Scandium diffusion via vacancies in NNb2 (P-31m, No. 162) (occupying the Nb lattice site, associated with a missing Nb atom) was studied in r²SCAN, where its Bader charge of Sc (in the lowest state) equals 1.50 e, its magnetic moment of Sc (in the lowest state) equals 0 μB, its relaxation volume (in the lowest state) equals -2.5 Å³ and its shortest Sc-N distance (in the lowest state) equals 2.19 Å.

Sc_Hf-Y_Zr in HfO4Zr (Pc, No. 7) (polar orthorhombic phase, Hf and Zr in alternate (001) planes, charge 0, atom: Sc with 7 O at 2.08 to 2.26 Å, part of the defect) was studied in r²SCAN, where its Bader charge of Sc (ground state) equals 2.11 e.

The Sc_W defect in CW (P-6m2, No. 187) was studied in r²SCAN, where its Bader charge of Sc equals 1.60 e, its magnetic moment of Sc equals 0 μB, its relaxation volume equals 3.2 Å³, its shortest Sc-C distance equals 2.28 Å and its shortest Sc-W distance equals 2.83 Å.

Sc migration by the vacancy mechanism in Os (P63/mmc) (on Os's site, paired with a vacancy of Os) was studied in r²SCAN, where its Bader charge of Sc (at the transition state) equals 1.54 e, its magnetic moment of Sc (at the transition state) equals 0 μB, its relaxation volume (at the transition state) equals 3.5 Å³ and its shortest Sc-Os distance (at the transition state) equals 2.68 Å.

Scandium diffusion via vacancies in AlCTi2 (P63/mmc, No. 194) (occupying the Al lattice site, associated with a missing Al atom) was studied in r²SCAN (remark: a structure wasn't relaxed in its final electronic state), where its Bader charge of Sc (at the transition state) equals 0.79 e, its magnetic moment of Sc (at the transition state) equals 0.35 μB, its relaxation volume (at the transition state) equals 7.8 Å³, its shortest Sc-Ti distance (at the transition state) equals 2.91 Å and its shortest Sc-Al distance (at the transition state) equals 3.04 Å.